DFT results

r²SCAN with HSE06's shift gives amorphous Ge28Sb12Si8Te52 (remark: a learned potential made the glass; this method failed a lab check: Tauc gap, between like materials) a computed Tauc gap of 0.589 eV.
r²SCAN with HSE06's shift gives amorphous Sn49Zn37W14 oxide (remark: a learned potential made the glass) a computed Tauc gap of 3.04 eV and a refractive index at 633 nm of 2.049.
r²SCAN with HSE06's shift gives a-Mg0.39Hf0.38Al0.23Ox (remark: a learned potential made the glass) a computed Tauc gap of 5.58 eV and a refractive index at 633 nm of 1.871.
r²SCAN with HSE06's shift gives amorphous Si91Ca9 oxynitride with 77% N (remark: a learned potential made the glass) a computed Tauc gap of 4.57 eV and a refractive index at 633 nm of 1.949.
r²SCAN with HSE06's shift gives a-Hf0.7Mg0.3Ox (remark: a learned potential made the glass) a computed Tauc gap of 5.54 eV and a refractive index at 633 nm of 2.000.
r²SCAN with HSE06's shift gives a-La0.44Hf0.26Al0.22Y0.08Ox (remark: a learned potential made the glass) a computed Tauc gap of 5.46 eV and a refractive index at 633 nm of 1.980.
r²SCAN with HSE06's shift gives a-Hf0.51Zr0.28Al0.11Si0.1Ox (remark: a learned potential made the glass) a computed Tauc gap of 5.37 eV and a refractive index at 633 nm of 2.021.
r²SCAN with HSE06's shift gives amorphous hafnium aluminum magnesium oxynitride (Hf0.82Al0.1Mg0.08O0.935N0.623) (remark: a learned potential made the glass) a computed Tauc gap of 3.41 eV and a refractive index at 633 nm of 2.327.
r²SCAN with HSE06's shift predicts that amorphous silicon aluminum oxynitride (Si0.89Al0.11O0.514N0.954) (remark: a learned potential made the glass) has a computed Tauc gap of 5.14 eV and a refractive index at 633 nm of 1.884.
r²SCAN with HSE06's shift gives amorphous La72Hf23Zr5 oxynitride with 23% N (remark: a learned potential made the glass) a computed Tauc gap of 3.42 eV and a refractive index at 633 nm of 2.234.
r²SCAN with HSE06's shift gives a-HfTiOx (Hf:Ti = 63:37) (remark: a learned potential made the glass) a computed Tauc gap of 4.29 eV and a refractive index at 633 nm of 2.201.
r²SCAN with HSE06's shift gives amorphous Ta41Hf33Ge26 oxide (remark: a learned potential made the glass) a computed Tauc gap of 5.09 eV and a refractive index at 633 nm of 1.965.